DFT results

We ran r²SCAN on the (10-1) face of yttrium pentaphosphide (YP5) (P2_1/m) (P termination above YP2) and found that its outer atoms move out from slab middle (P) is 0.23 Å.
We ran r2SCAN with HSE06 band edges on a substitutional oxygen impurity at the fluorine site (OF) in orthorhombic yttrium(III) fluoride (Wyckoff position 4c at (0.48, 0.25, 0.91)) and found that its emission width at 300 K (electron capture at charge 0) is 0.79 eV.
We ran HSE on a substitutional chromium impurity at the gallium site (CrGa) in digallium trisulfide (Ga2S3) (Imm2) and found that its transition level above valence band (0/-1) is 1.08 eV and its transition level below conduction band (0/-1) is 1.51 eV.
When the (011) face of AlY2Si2 (Immm) (YSi termination above Al) is calculated with r²SCAN, the tensile surface stress averaged over directions is 2.5 N/m.
We ran HSE on the complex formed by a substitutional lithium impurity at the gallium site and a substitutional calcium impurity at the gallium site (LiGa–CaGa) in gallium mononitride (GaN) (remark: the host may rearrange around Ca_Ga–Li_Ga(0)) and found that its metastable transition level above valence band (0/-1) is 1.67 eV and its metastable transition level below conduction band (0/-1) is 1.53 eV.
When the (100) surface of Ba3SiS5 (Pnma) (ending in Ba over S and 2 S, from the bulk band edges) is calculated with HSE, the ionization potential is 4.78 eV.
We ran r2SCAN with HSE06 band edges on Zr on Lu's site in Lu5GaS9 (P-1) (site 2i at 0.36 0.16 0.77) (remark: further charges may be stable) and found that its unpaired electrons (charge +1) is 0.00 and its unpaired electrons (charge 0) is 1.
When a substitutional arsenic impurity at the selenium site (AsSe) in Ba2B4Se13 (P2_1/c) (4e site (0.04, 0.15, 0.84)) is calculated with r2SCAN with HSE06 band edges, the transition level above valence band (+1/0) is 0.29 eV, the transition level below conduction band (+1/0) is 1.96 eV, the transition level above valence band (0/-1) is 0.73 eV and the transition level below conduction band (0/-1) is 1.52 eV.